DFT-r2SCAN gives Gd₃GaS₆ [No. 36] a ρ of 5.19 g/cm³, a signed distance to the hull of all other phases (positive above) of -18 meV per atom and a crystal binding energy relative to isolated atoms of 5.25 eV per atom.

DFT-r2SCAN predicts that BeSiAsP [No. 24] has a ρ of 3.34 g/cm³, a signed distance to the hull of all other phases (positive above) of 8 meV per atom and a crystal binding energy relative to isolated atoms of 4.05 eV per atom.

DFT-r2SCAN predicts that Ni₃Ge₂ [No. 62] has a ρ of 8.54 g/cm³, a signed distance to the hull of all other phases (positive above) of -2 meV per atom, a crystal binding energy relative to isolated atoms of 4.61 eV per atom and a density of states at the Fermi energy of 0.57 per eV per atom.

r²SCAN+rVV10 predicts that CuHg₂InSe₄ [No. 8] has a ρ of 7.03 g/cm³, a signed distance to the hull of all other phases (positive above) of 32 meV per atom and a crystal binding energy relative to isolated atoms of 2.75 eV per atom.

r²SCAN+rVV10 predicts that AuTl₂Bi [No. 63] has a ρ of 11.74 g/cm³, a signed distance to the hull of all other phases (positive above) of 23 meV per atom, a crystal binding energy relative to isolated atoms of 2.78 eV per atom and a density of states at the Fermi energy of 0.37 per eV per atom.

DFT-r2SCAN gives Y₃InS₆ [No. 36] a ρ of 4.03 g/cm³, a signed distance to the hull of all other phases (positive above) of 13 meV per atom and a crystal binding energy relative to isolated atoms of 5.23 eV per atom.

r²SCANh predicts that HgTe [No. 216] (treated as non-magnetic) has a ρ of 7.75 g/cm³. In experiments on HgTe (F-43m), the density is 8.17 g/cm³.

DFT-r2SCAN predicts that SbSe2 [C2/m] has a ρ of 5.35 g/cm³, a signed distance to the hull of all other phases (positive above) of 0 meV per atom and a crystal binding energy relative to isolated atoms of 2.77 eV per atom.

DFT-r2SCAN predicts that antifluorite Sr₂Si has a ρ of 3.05 g/cm³, a signed distance to the hull of all other phases (positive above) of 6 meV per atom and a crystal binding energy relative to isolated atoms of 3.21 eV per atom.

r²SCAN+rVV10 gives Ta₃Te₄ [No. 176] a ρ of 9.73 g/cm³, a signed distance to the hull of all other phases (positive above) of 54 meV per atom, a crystal binding energy relative to isolated atoms of 5.35 eV per atom and a density of states at the Fermi energy of 0.41 per eV per atom.

vdW-DF-cx gives Y₃C₂ [No. 164] a ρ of 4.76 g/cm³, a signed distance to the hull of all other phases (positive above) of 12 meV per atom and a density of states at the Fermi energy of 0.45 per eV per atom.

r²SCAN+rVV10 predicts that HgSb₂ [No. 164] has a ρ of 8.57 g/cm³, a signed distance to the hull of all other phases (positive above) of 41 meV per atom, a crystal binding energy relative to isolated atoms of 2.05 eV per atom and a density of states at the Fermi energy of 0.318 per eV per atom.

DFT-r2SCAN predicts that Dy₃NiSn₃ [No. 12] has a ρ of 8.81 g/cm³, a signed distance to the hull of all other phases (positive above) of 17 meV per atom and a density of states at the Fermi energy of 0.50 per eV per atom.

DFT-r2SCAN predicts that Zn₃Hf₂O₇ [No. 36] has a ρ of 8.13 g/cm³, a signed distance to the hull of all other phases (positive above) of 101 meV per atom and a crystal binding energy relative to isolated atoms of 5.70 eV per atom.

DFT-r2SCAN predicts that double perovskite Mn₂CrSbO₆ has a ρ of 5.97 g/cm³, a signed distance to the hull of all other phases (positive above) of 82 meV per atom and a crystal binding energy relative to isolated atoms of 4.88 eV per atom.

DFT-r2SCAN predicts that Cu₂MgGeSe₄ [No. 121] has a ρ of 4.96 g/cm³, a signed distance to the hull of all other phases (positive above) of 18 meV per atom and a crystal binding energy relative to isolated atoms of 3.52 eV per atom.

optB86b-vdW predicts that HfTe2 [P-3m1] has a ρ of 8.05 g/cm³, a signed distance to the hull of all other phases (positive above) of -92 meV per atom and a density of states at the Fermi energy of 0.29 per eV per atom.

r²SCAN+rVV10 predicts that Pb(SeO₃)₂ [No. 14] has a ρ of 5.44 g/cm³, a signed distance to the hull of all other phases (positive above) of 100 meV per atom and a crystal binding energy relative to isolated atoms of 3.72 eV per atom. Experimentally, Pb(SeO3)2 (monoclinic) has a density of 5.461 g/cm³ (X-ray diffraction).

rev-vdW-DF2 predicts that Pb₂Sn₂As₃ [No. 166] has a ρ of 7.64 g/cm³, a signed distance to the hull of all other phases (positive above) of -15 meV per atom and a density of states at the Fermi energy of 0.30 per eV per atom.

DFT-r2SCAN gives CaIrO3-type MgSiO₃ a ρ of 4.10 g/cm³, a signed distance to the hull of all other phases (positive above) of 246 meV per atom and a crystal binding energy relative to isolated atoms of 5.80 eV per atom. Experiment gives MgSiO3 (high clinoenstatite (triclinic)) a density of 3.075 g/cm³ (298 K).

r²SCAN+rVV10 gives Mo₂C [No. 162] a ρ of 9.12 g/cm³, a signed distance to the hull of all other phases (positive above) of 19 meV per atom, a crystal binding energy relative to isolated atoms of 6.70 eV per atom and a density of states at the Fermi energy of 0.63 per eV per atom. As measured, Mo2C (phase not stated) has a density of 9.17 g/cm³. As measured, Mo2C (β, hexagonal, P63/mmc) has a cohesive energy of 7.18 eV per atom (atomization energy from thermochemical data at 298 K).

r²SCAN+U predicts that NbV₃O₈ [No. 38] has a ρ of 4.92 g/cm³ and a signed distance to the hull of all other phases (positive above) of 7 meV per atom.

DFT-r2SCAN predicts that Sc₂W₂C₃ [No. 12] has a ρ of 9.05 g/cm³, a signed distance to the hull of all other phases (positive above) of -29 meV per atom, a crystal binding energy relative to isolated atoms of 7.20 eV per atom and a density of states at the Fermi energy of 0.27 per eV per atom.

r²SCAN+rVV10 predicts that Mg₄ZnO₅ [No. 12] has a ρ of 4.33 g/cm³, a signed distance to the hull of all other phases (positive above) of 14 meV per atom and a crystal binding energy relative to isolated atoms of 5.06 eV per atom.